Simulation summary

Compound, System, Functional, Remark, Result
HCOOH* → CHOH* + O* step on the (0001) facet of Ru precovered with 0.6 p-cymene per nm², "1.59 nm² cell, cymene: p-cymene", harmonic transition-state theory on RPBE//rev-vdW-DF2, any barrier to entering the layer is left out, "log10 of the probability of reaction per impinging gas molecule at 300 °C, provided the layer does not block it -10.9"
the reaction HCOOH* → HCO* + OH* on Mo(110) precovered with 1.1 PhMe per nm², 1.75 nm² cell, harmonic transition-state theory on optB88-vdW//rev-vdW-DF2, the same calculation in rev-vdW-DF2 missed its lab check on clean surfaces' barriers; any barrier to entering the layer is left out, "log10 of the probability of reaction per impinging gas molecule at 300 °C, provided the layer does not block it 0.0"
reaction NiCp(NO)* → Ni(cyclo[CCHCHCHCH])(NO)* + H* on Ni/Si-terminated NiSi(111) precovered with 2.6 Si per nm², 1.16 nm² cell, harmonic transition-state theory on RPBE//rev-vdW-DF2, "may be too fast, as any rise to the separated fragments isn't counted", log10 of the reaction probability per incident gas molecule at 300 °C -13.1
reaction AlH3(N(CH3)3)* → AlH2(N(CH3)3)* + H* on Al/Ir-terminated IrAl(110) precovered with 15.6 Ir per nm², 1.02 nm² cell, harmonic transition-state theory on RPBE//rev-vdW-DF2, "may be too fast, as any rise to the separated fragments isn't counted", log10 of the reaction probability per incident gas molecule at 300 °C 0.0
elementary step CH₃CH(CH₃)OH* → CH₃CH(CH₃)O* + H* on the Ir(111) surface precovered by 2.5 Me-amd nm⁻², "1.61 nm² cell, Me-amd: N,N'-dimethylacetamidinate", harmonic transition-state theory on optB88-vdW//rev-vdW-DF2, "the same calculation in rev-vdW-DF2 missed its lab check on clean surfaces' barriers; any barrier to entering the layer is left out; may be too fast, as any rise to the separated fragments isn't counted", "log10 of the probability of reaction per impinging gas molecule at 300 °C, provided the layer does not block it -1.9"
"MoO₂Cl₂* → MoO₂Cl* + Cl* on H-precovered, Si-terminated Mo₃Si(110) (14.8 H/nm²)", 1.35 nm² cell, harmonic transition-state theory on optB88-vdW//rev-vdW-DF2, "the same calculation in rev-vdW-DF2 missed its lab check on clean surfaces' barriers; the layer rearranges into a higher form than its reference, and a lower one may exist; may be too fast, as any rise to the separated fragments isn't counted", "log10 of the probability of reaction per impinging gas molecule at 300 °C, provided the layer does not block it 0.0"
decomposition of CH₃OH* to CH₂OH* + H* over Rh(211) in the presence of coadsorbed cyclopentadienyl (Cp) at 1.7 nm⁻², 1.78 nm² cell, harmonic transition-state theory on rev-vdW-DF2, this method missed its lab check on clean surfaces' barriers; the search may have missed a lower arrangement of the layer; any barrier to entering the layer is left out, "log10 of the probability of reaction per impinging gas molecule at 300 °C, provided the layer does not block it -1.6"
the reaction TiCpCl3* → TiCl3* + (Cp)* on Al-terminated γ-TiAl(110) precovered with 7.3 Cl per nm², 1.37 nm² cell, harmonic transition-state theory on r2SCAN+rVV10//rev-vdW-DF2, "the same calculation in rev-vdW-DF2 missed its lab check on clean surfaces' barriers; the surface itself rearranges; the energy of spin polarization is rev-vdW-DF2's; the program warned about an electronic state; counts from the reactant's rearranged layer; the search may have missed a lower arrangement of the layer; may include a further rebuilding of the surface; the layer is metastable; a lower path may have been missed; only an estimate, as no saddle converged; the slab's lower magnetic state isn't used; may be too fast, as any rise to the separated fragments isn't counted", "log10 of the probability of reaction per impinging gas molecule at 300 °C, provided the layer does not block it -17.1"
the reaction CoCl2* → CoCl* + Cl* on Co/Si-terminated CoSi(100) precovered with 13.7 Si per nm², 1.17 nm² cell, harmonic transition-state theory on RPBE//rev-vdW-DF2, the saddle has no imaginary mode on a rigid slab, log10 of the reaction probability per incident gas molecule at 300 °C 0.0
cleavage of adsorbed AlH(CH₃)₂ to adsorbed Al(CH₃)₂ plus adsorbed H on Al/Ni-terminated NiAl(110) precovered to 2.4 dmap per nm², "1.64 nm² cell, dmap: 1-dimethylamino-2-propoxide", harmonic transition-state theory on r2SCAN+rVV10//rev-vdW-DF2, "the same calculation in rev-vdW-DF2 missed its lab check on clean surfaces' barriers; the layer has a lower arrangement that the search missed; any barrier to entering the layer is left out; only an estimate, as no saddle converged", "log10 of the probability of reaction per impinging gas molecule at 300 °C, provided the layer does not block it 0.0"
reaction Pt(CH2CHCH2)2* → Pt(CH2CHCH2)(CH2CHCH)* + H* on Si-terminated PtSi(011) (axes b < a < c) precovered with 3.8 CH3 per nm², 1.58 nm² cell, harmonic transition-state theory on r2SCAN+rVV10//rev-vdW-DF2, "the same calculation in rev-vdW-DF2 missed its lab check on clean surfaces' barriers; the barrier may be too high, as the path starts above the reactants' lowest state; the layer rearranges into a higher form than its reference, and a lower one may exist; the barrier may be too low, as DFT didn't follow the whole path; may be too fast, as any rise to the separated fragments isn't counted", "log10 of the probability of reaction per impinging gas molecule at 300 °C, provided the layer does not block it 0.0"
reaction Cu(P(CH3)3)(Cp)* → Cu(cyclo[CCHCHCHCH])(P(CH3)3)* + H* on Al-terminated θ-CuAl2(001) precovered with 21.9 Cu per nm², 1.83 nm² cell, harmonic transition-state theory on optB88-vdW//rev-vdW-DF2, "the same calculation in rev-vdW-DF2 missed its lab check on clean surfaces' barriers; the layer has a lower arrangement that the search missed; the surface itself rearranges; the layer is metastable; may be too fast, as any rise to the separated fragments isn't counted", log10 of the reaction probability per incident gas molecule at 300 °C 0.0
"Nb(CH₃)₃Cl₂(ads) → Nb(CH₃)₃Cl(ads) + Cl(ads) on Si-terminated NbSi₂(101̄2), CH₃-precovered at 6.5 nm⁻²", 1.53 nm² cell, harmonic transition-state theory on optB88-vdW//rev-vdW-DF2, "the same calculation in rev-vdW-DF2 missed its lab check on clean surfaces' barriers; the barrier may be far too high, as the path may not begin at the reactant's lowest pose; the surface itself rearranges; the layer rearranges into a higher form than its reference, and a lower one may exist; may include a further rebuilding of the surface; no saddle was found on the path; may be too fast, as any rise to the separated fragments isn't counted", "log10 of the probability of reaction per impinging gas molecule at 300 °C, provided the layer does not block it -20.0"
"WF₆(ads) → WF₅(ads) + F(ads) on Si-terminated tetragonal WSi₂(112), N(CH₃)₂-precovered at 3.2 nm⁻²", 1.24 nm² cell, harmonic transition-state theory on optB88-vdW//rev-vdW-DF2, "the same calculation in rev-vdW-DF2 missed its lab check on clean surfaces' barriers; any barrier to entering the layer is left out; may be too fast, as any rise to the separated fragments isn't counted", "log10 of the probability of reaction per impinging gas molecule at 300 °C, provided the layer does not block it 0.0"
the reaction SiH3N(CH3)2* → N(CH3)2* + SiH3* on Si-terminated TaSi2(10-12) precovered with 7.9 CH3O per nm², 1.53 nm² cell, harmonic transition-state theory on optB88-vdW//rev-vdW-DF2, "the same calculation in rev-vdW-DF2 missed its lab check on clean surfaces' barriers; the layer has a lower arrangement that the search missed; the surface itself rearranges; counts from the reactant's rearranged layer; the top may be too high, as its layer is in a higher form than the reactant's; the search may have missed a lower arrangement of the layer; may include a further rebuilding of the surface; only an estimate, as no saddle converged; may be too fast, as any rise to the separated fragments isn't counted", "log10 of the probability of reaction per impinging gas molecule at 300 °C, provided the layer does not block it -17.1"
the reaction I2* → 2 I* on Si-terminated MnP-type RhSi(011) (axes b < a < c) precovered with 8.8 Cl per nm², 1.58 nm² cell, harmonic transition-state theory on optB88-vdW//rev-vdW-DF2, the same calculation in rev-vdW-DF2 missed its lab check on clean surfaces' barriers; the saddle has no imaginary mode on a rigid slab; any barrier to entering the layer is left out, "log10 of the probability of reaction per impinging gas molecule at 300 °C, provided the layer does not block it -3.1"
reaction SiH3N(CH3)2* → N(CH3)2* + SiH3* on Ni-terminated δ-Ni2Si(100) (axes b < a < c) precovered with 3.8 N(CH3)2 per nm², 1.05 nm² cell, harmonic transition-state theory on optB88-vdW//rev-vdW-DF2, "the same calculation in rev-vdW-DF2 missed its lab check on clean surfaces' barriers; the barrier may be too high, as the path starts above the reactants' lowest state; the layer rearranges into a higher form than its reference, and a lower one may exist; may be too fast, as any rise to the separated fragments isn't counted", "log10 of the probability of reaction per impinging gas molecule at 300 °C, provided the layer does not block it -13.2"
reaction Ru(tmm)(CO)3* → Ru(CO)3* + tmm* on Al-terminated RuAl(100) precovered with 5.0 C2H5 per nm², "1.61 nm² cell, tmm: trimethylenemethane", harmonic transition-state theory on RPBE//rev-vdW-DF2, "DFT didn't follow the whole path; may be too fast, as any rise to the separated fragments isn't counted", "log10 of the probability of reaction per impinging gas molecule at 300 °C, provided the layer does not block it -43.5"
the reaction NiCp(NO)* → Ni(cyclo[CCHCHCHCH])(NO)* + H* on Si-terminated NiSi2(111) precovered with 7.8 Cl per nm², 1.15 nm² cell, harmonic transition-state theory on optB88-vdW//rev-vdW-DF2, "the same calculation in rev-vdW-DF2 missed its lab check on clean surfaces' barriers; the surface itself rearranges; the layer rearranges into a higher form than its reference, and a lower one may exist; any barrier to entering the layer is left out; may be too fast, as any rise to the separated fragments isn't counted", "log10 of the probability of reaction per impinging gas molecule at 300 °C, provided the layer does not block it -19.9"
the reaction SiI2* → SiI* + I* on Si-terminated hexagonal MoSi2(10-11), -, harmonic transition-state theory on r2SCAN+rVV10//rev-vdW-DF2, the same calculation in rev-vdW-DF2 missed its lab check on barriers, log10 of the reaction probability per incident gas molecule at 300 °C 0.0
reaction Co(Me-amd)2* → Co(CH3NC(CH2)NCH3)(Me-amd)* + H* on Si-terminated CoSi2(111) precovered with 8.1 Cl per nm², "1.49 nm² cell, Me-amd: N,N'-dimethylacetamidinate", harmonic transition-state theory on rev-vdW-DF2, "this method missed its lab check on clean surfaces' barriers; the surface itself rearranges; may be too fast, as any rise to the separated fragments isn't counted", "log10 of the probability of reaction per impinging gas molecule at 300 °C, provided the layer does not block it -14.8"